Computed values

| compound | symmetry | theory | result |
|---|---|---|---|
| Co2RbF6 | C2/m | r2SCAN+U | electron mass (along b) 3.5 m_e |
| Bi2Sr3Na3P | P-62m | r2SCAN+rVV10 | electron mass (in the ab plane) 0.14 m_e; electron mass (along c) 0.13 m_e |
| Pa2TlRb3Se6 | C2/m | r2SCAN+rVV10 | electron mass (along b) 7.4 m_e; electron mass (at 21° from the normal to the ab plane) 23 m_e |
| V3BiSr2O11 | P-1 | r2SCAN | electron mass (along b) 1.7 m_e; electron mass (at 13° from the normal to the ab plane) 36 m_e |
| CoCuFrS2 | I-4m2 | r2SCAN | electron mass (in the ab plane) 1.1 m_e; electron mass (along c) 1.1 m_e |
| C9H11FN2O5 | P21 | r2SCAN+rVV10 | electron mass (along b) 3.0 m_e; electron mass (along a) 6.3 m_e |
| C16H32N2O9 | C2 | r2SCAN+rVV10 | electron mass (along b) 2.0 m_e; electron mass (at 25° from [10−1]) 2.5 m_e; electron mass (at 10° from [101]) 12 m_e |
| BeAg2GeS4 | I-4 | r2SCAN | electron mass (in the ab plane) 0.26 m_e; electron mass (along c) 0.26 m_e |
| Sr3Sn2O7 | I4/mmm | r2SCAN | electron mass (in the ab plane) 0.31 m_e; electron mass (along c) 0.48 m_e |
| ZnCe6Si2S14 | P3 | r2SCAN | electron mass (in the ab plane) 18 m_e; electron mass (along c) 11 m_e |
| LaCu2InO4 | P-3m1 | r2SCAN | electron mass (in the ab plane) 0.37 m_e; electron mass (along c) 2.5 m_e |
| VTl2KO4 | Pmn21 | r2SCAN+rVV10 | electron mass (along a) 0.60 m_e; electron mass (along c) 0.79 m_e; electron mass (along b) 2.0 m_e |
| C6H7NS | P-1 | r2SCAN+rVV10 | electron mass (at 19° from the normal to the bc plane) 2.7 m_e; electron mass (at 5° from [01−1]) 5.0 m_e; electron mass (at 13° from [111]) 7.5 m_e |
| Y2NaKF8 | Pmmm | r2SCAN | electron mass (along b) 0.64 m_e; electron mass (along a) 0.75 m_e; electron mass (along c) 0.76 m_e |
| Ta2Fe2LaSr3O12 | P1 | r2SCAN+U | electron mass (along a) 1.4 m_e; electron mass (along b) 12 m_e |
| TlCrMo2O8 | Pnma | r2SCAN+U | electron mass (along b) 3.3 m_e |
| Cs3Ca2CdBr9 | P-3m1 | r2SCAN+rVV10 | electron mass (in the ab plane) 0.54 m_e; electron mass (along c) 0.59 m_e |
| Er5B2O6F9 | C2/c | r2SCAN | electron mass (at 2° from a) 0.86 m_e; electron mass (along b) 1.0 m_e; electron mass (at 2° from the normal to the ab plane) 1.2 m_e |
| BaSrMo2O8 | I-4m2 | r2SCAN | electron mass (in the ab plane) 1.3 m_e; electron mass (along c) 1.2 m_e |
| W2DyRbO8 | P-3m1 | r2SCAN | electron mass (in the ab plane) 1.1 m_e; electron mass (along c) 5.6 m_e |
| Er2HoLi3Te6 | C2/m | r2SCAN+rVV10 | electron mass (along a) 0.35 m_e; electron mass (along b) 0.36 m_e; electron mass (normal to the ab plane) 0.49 m_e |
| SrTeO3 | C2 | r2SCAN | electron mass (along b) 5.2 m_e; electron mass (at 7° from c) 17 m_e; electron mass (at 7° from the normal to the bc plane) 38 m_e |
| KCoUN3 | P21/m | r2SCAN | electron mass (along b) 6.2 m_e; electron mass (at 3° from [101]) 7.9 m_e |
| VK4Cl6 | P4/mnc | r2SCAN+U+rVV10 | electron mass (in the ab plane) 21 m_e |
| Li2Cs2P2Se6 | C2/m | r2SCAN+rVV10 | electron mass (along b) 0.29 m_e; electron mass (along a) 0.56 m_e; electron mass (normal to the ab plane) 16 m_e |
| TcRbF5 | C2/c | r2SCAN | electron mass (along c) 0.57 m_e |
| BaSe2S | Cc | r2SCAN+rVV10 | electron mass (at 22° from [101]) 0.75 m_e; electron mass (along b) 2.1 m_e; electron mass (at 6° from [10−1]) 3.4 m_e |
| In2MnMgBr6 | P-1 | r2SCAN+U+rVV10 | electron mass (at 3° from [110]) 0.33 m_e; electron mass (at 18° from [1−10]) 0.46 m_e; electron mass (at 18° from the normal to the ab plane) 0.61 m_e |
| C11H14N2OS | P-1 | r2SCAN+rVV10 | electron mass (at 9° from [1−10]) 2.0 m_e; electron mass (at 8° from [110]) 9.1 m_e; electron mass (at 5° from the normal to the ab plane) 32 m_e |
| BaTeSe | C2 | r2SCAN+rVV10 | electron mass (along a) 0.094 m_e; electron mass (along b) 0.30 m_e; electron mass (normal to the ab plane) 5.5 m_e |
| C18H14ClF3O2 | P21 | r2SCAN+rVV10 | electron mass (along a) 1.5 m_e; electron mass (along b) 2.6 m_e |
| RuAsP | Pmn21 | r2SCAN | electron mass (along c) 0.48 m_e; electron mass (along a) 0.69 m_e; electron mass (along b) 1.9 m_e |